Computed values

Compound & Symmetry & Functional & Bulk elastic modulus [GPa] \\
\hline
V2MoCo9 & P-3m1 & GGA-PBEsol & 284 \\
MoCu2 & I4/mmm & BEEF-vdW & 164 \\
Ga3Al3P4As2 & P3m1 & GGA-PBEsol & 80 \\
Ba2Y2AgAuSe2Te4 & Amm2 & GGA-PBEsol & 46 \\
Sn4CdPbS2Te4 & Cm & r²SCAN & 17 \\
ScIn4GaN6 & C2/m & GGA-PBEsol & 185 \\
Pb2CGe & P-4m2 & PET-OMat-S (machine-learned potential) & 52 \\
TiTaNbC3 & P4mm & GGA-PBEsol & 311 \\
BePbSn2Te4 & P2/m & GGA-PBEsol & 48 \\
Ga2Al2PBi3 & R3m & PET-MAD-S 1.6 (machine-learned potential) & 48 \\
Ag2MgSnCl6 & R3 & HSE06 & 36 \\
MgCuP & P4/nmm & PET-MAD-S 1.6 (machine-learned potential) & 94 \\
Na2SiP2 & Ibam & GGA-PBEsol & 33 \\
Pb3Zn3Te4Se2 & P1 & r²SCAN+rVV10 & 24 \\
Sc3NiAl5 & P-62m & GGA-PBEsol & 97 \\
MoAlSi & Fdd2 & PET-OMAD-S (machine-learned potential) & 172 \\